Q: What does PBE+SOC give for WC-type niobium(III) nitride [No. 187]?
A: The D(E) averaged from about 0.2 eV below to about 0.2 eV above EF is 0.117 states/eV per atom.

Task: estimate the LDA result for a (001) film of Ti2Ag (about 12 Å thick, with Zr for the outermost Ti).
Answer: calculated energy band gap 0.00 eV